First-principles data

2H-AgGaO₂ [P6₃/mmc] by r²SCAN => number of 2p electrons per oxygen atom in filled states 5.0, O 2p-band center vs. VBM (occupied states) -3.58 eV
Zr2TiN3 [Immm] by r²SCAN => number of 4d electrons per zirconium atom in filled states 2.4, zirconium 4d band centre (filled states only, Fermi level at zero) -4.48 eV, number of 3d electrons per titanium atom in filled states 2.5, titanium 3d band centre (filled states only, Fermi level at zero) -3.41 eV, number of 2p electrons per nitrogen atom in filled states 4.2, nitrogen 2p band centre (filled states only, Fermi level at zero) -5.30 eV
CaRh4Ge6 [I-42m] by r²SCAN => number of 4d electrons per rhodium atom in filled states 8.4, rhodium 4d band centre (filled states only, Fermi level at zero) -3.45 eV, number of 4s electrons per germanium atom in filled states 1.5, germanium 4s band centre (filled states only, Fermi level at zero) -9.06 eV, number of 4p electrons per germanium atom in filled states 2.6, germanium 4p band centre (filled states only, Fermi level at zero) -3.69 eV
Ba₂AuGeSi₂ [Fmmm] by r²SCAN => number of 5p electrons per barium atom in filled states 6.0, barium 5p band centre (filled states only, Fermi level at zero) -13.77 eV, number of 5d electrons per gold atom in filled states 9.7, gold 5d band centre (filled states only, Fermi level at zero) -5.11 eV, number of 4s electrons per germanium atom in filled states 1.5, germanium 4s band centre (filled states only, Fermi level at zero) -8.71 eV
calcium rhodium zinc boride Ca₂Rh₅ZnB₂ [P4/mbm] by r²SCAN => number of 4d electrons per rhodium atom in filled states 8.5, rhodium 4d band centre (filled states only, Fermi level at zero) -2.49 eV, number of 3d electrons per zinc atom in filled states 10, zinc 3d band centre (filled states only, Fermi level at zero) -6.77 eV, number of 2p electrons per boron atom in filled states 2.4, boron 2p band centre (filled states only, Fermi level at zero) -4.03 eV
Yb₄MgPd intermetallic [F-43m] by r²SCAN => number of 5d electrons per ytterbium atom in filled states 1.7, ytterbium 5d band centre (filled states only, Fermi level at zero) -1.74 eV, number of 4f electrons per ytterbium atom in filled states 13.8, ytterbium 4f band centre (filled states only, Fermi level at zero) -0.35 eV, number of 4d electrons per palladium atom in filled states 9.3, palladium 4d band centre (filled states only, Fermi level at zero) -3.51 eV
Ba2Ag2NpS5 [C2/m] by r²SCAN+rVV10 => number of 4d electrons per silver atom in filled states 9.8, Ag 4d-band center vs. VBM (occupied states) -3.63 eV, number of 5p electrons per barium atom in filled states 6.0, Ba 5p-band center vs. VBM (occupied states) -12.54 eV, number of 6d electrons per neptunium atom in filled states 2.3, number of 5f electrons per neptunium atom in filled states 4.0
scandium zirconium titanium oxide ScZr₂TiO [P4/mmm] by r²SCAN => number of 3d electrons per scandium atom in filled states 1.8, scandium 3d band centre (filled states only, Fermi level at zero) -1.64 eV, number of 4d electrons per zirconium atom in filled states 3.1, zirconium 4d band centre (filled states only, Fermi level at zero) -1.49 eV, number of 3d electrons per titanium atom in filled states 2.7, titanium 3d band centre (filled states only, Fermi level at zero) -0.93 eV
Na₄SnSi₂Se₆ [C2] by r²SCAN => number of 5s electrons per tin atom in filled states 1.9, Sn 5s-band center vs. VBM (occupied states) -5.42 eV, number of 5p electrons per tin atom in filled states 1.6, number of 3p electrons per silicon atom in filled states 2.4, number of 4p electrons per selenium atom in filled states 4.8, Se 4p-band center vs. VBM (occupied states) -2.50 eV
beta-MoB₂ by r²SCAN => number of 4d electrons per molybdenum atom in filled states 5.1, molybdenum 4d band centre (filled states only, Fermi level at zero) -3.85 eV, number of 2p electrons per boron atom in filled states 2.4, boron 2p band centre (filled states only, Fermi level at zero) -5.58 eV
NaVO(PO₄) [Pnma] by r²SCAN+U => number of 3d electrons per vanadium atom in filled states 3.0, V 3d-band center vs. VBM (occupied states) -3.41 eV, number of 3p electrons per phosphorus atom in filled states 1.0, P 3p-band center vs. VBM (occupied states) -6.11 eV, number of 2p electrons per oxygen atom in filled states 5.0, O 2p-band center vs. VBM (occupied states) -3.78 eV
nickel platinum germanide Ni₂PtGe [I4/mcm] by r²SCAN => number of 3d electrons per nickel atom in filled states 8.9, nickel 3d band centre (filled states only, Fermi level at zero) -1.79 eV, number of 5d electrons per platinum atom in filled states 9.0, platinum 5d band centre (filled states only, Fermi level at zero) -4.08 eV, number of 4s electrons per germanium atom in filled states 1.5, germanium 4s band centre (filled states only, Fermi level at zero) -9.80 eV
Y₃Ag₄In₂ intermetallic [C2/m] by r²SCAN => number of 4d electrons per yttrium atom in filled states 2.0, yttrium 4d band centre (filled states only, Fermi level at zero) -2.02 eV, number of 4d electrons per silver atom in filled states 9.7, silver 4d band centre (filled states only, Fermi level at zero) -5.04 eV, number of 5s electrons per indium atom in filled states 1.3, indium 5s band centre (filled states only, Fermi level at zero) -5.87 eV
magnesium nickel phosphide MgNi₇P₂ [I4/mmm] by r²SCAN => number of 3d electrons per nickel atom in filled states 8.9, nickel 3d band centre (filled states only, Fermi level at zero) -2.13 eV, number of 3p electrons per phosphorus atom in filled states 3.9, phosphorus 3p band centre (filled states only, Fermi level at zero) -5.81 eV
lithium strontium cerium sulfide LiSrCeS₃ [Pnma] by r²SCAN => number of 5d electrons per cerium atom in filled states 1.7, number of 4f electrons per cerium atom in filled states 1.2, Ce 4f-band center vs. VBM (occupied states) -0.28 eV, number of 3p electrons per sulfur atom in filled states 5.0, S 3p-band center vs. VBM (occupied states) -3.02 eV
K3PbMn2Cl9 [P-3m1] by r²SCAN+U+rVV10 => number of 3p electrons per potassium atom in filled states 6.0, K 3p-band center vs. VBM (occupied states) -12.76 eV, number of 6s electrons per lead atom in filled states 2.0, Pb 6s-band center vs. VBM (occupied states) -6.07 eV, number of 6p electrons per lead atom in filled states 1.3, number of 3d electrons per manganese atom in filled states 5.2